First-principles data

Task: estimate the MACE-MPA-0 (machine-learned potential) result for tin-site gallium in Sn2In2AgAu7 (C2/m) (1 in 4).
Answer: energy of substitution 0.22 eV

Task: estimate the DFT-HSE06 result for niobium-site nickel in A15 Nb3Si (Pm-3n) (1 in 24).
Answer: energy of substitution -0.08 eV

Task: estimate the r²SCAN+D3(BJ) result for phosphorus-site tellurium (4-fold site) in LiP (P21/c) (1 in 32) (remark: doubtful: it includes the strain energy of another functional's geometry).
Answer: energy of substitution 1.30 eV

Q: What does DFT-r2SCAN give for P substituting for As in UCu2As2 (P-3m1) (1 in 18) (remark: doubtful: it includes the strain energy of another functional's geometry)?
A: The energy of substitution is -0.39 eV.

Task: estimate the rVV10 result for antimony-site tin (site 1 of 3) in hexagonal Sb2Te (1 in 24).
Answer: energy of substitution 0.11 eV

Task: estimate the rVV10 result for bismuth-site silicon in kawazulite (Bi2Te2Se) (1 in 14).
Answer: energy of substitution 1.37 eV

Q: What does SevenNet-0 (machine-learned potential) give for selenium-site tellurium (3-fold site) in Zr4LaSe8 (R-3m) (1 in 16)?
A: The energy of substitution is 0.65 eV.

Q: What does DFT-PBEsol give for titanium-site zinc in cubic TiSrO3 (1 in 8)?
A: The energy of substitution is 8.68 eV.